Computed values

* Ag2Cu3 in I4/mmm, (001) surface, 8.7 Å film: r2SCAN specific surface energy 0.98 J m⁻²
* tetragonal BaMnFeAs2 (100) in #119, 5.9 Å film: PET-OMat-S (machine-learned potential) specific surface energy 0.86 J m⁻²
* tetragonal Ti2Ag (101) in #139, 14.1 Å film: r2SCAN+SOC (remark: doubtful: it includes the strain energy of another functional's geometry) specific surface energy 2.04 J m⁻²
* WP2 in C2/m, (010) surface, 4.7 Å film: PBEsol specific surface energy 2.12 J m⁻²
* rhombohedral SrCuBi (11-20) in #160, 4.6 Å film: PBEsol specific surface energy 0.57 J m⁻²
* rhombohedral MgCu5 (10-10) in #155, 7.8 Å film: r2SCAN+rVV10 specific surface energy 1.76 J m⁻²
* monoclinic Ba2CaB2S6 (100) in #12, 9.9 Å film: PBEsol+D3 (remark: doubtful: it includes the strain energy of another functional's geometry) specific surface energy 0.67 J m⁻²
* orthorhombic Ti3MoGa2 (010) in #65, 12.9 Å film: r2SCAN specific surface energy 1.71 J m⁻²
* InAl2AsSb2 in Imm2, (010) surface, 12.9 Å film: HISS (remark: doubtful: it includes the strain energy of another functional's geometry) specific surface energy 0.66 J m⁻²
* orthorhombic LaYPd2In4 (010) in #38, 11.4 Å film: WC (remark: doubtful: it includes the strain energy of another functional's geometry) specific surface energy 1.23 J m⁻²
* cubic HfRuFeGa (110) in #216, 4.3 Å film: r2SCAN specific surface energy 1.71 J m⁻²
* cubic PbTe2 (001) in #205, 15.3 Å film: r2SCAN+rVV10 specific surface energy 0.27 J m⁻²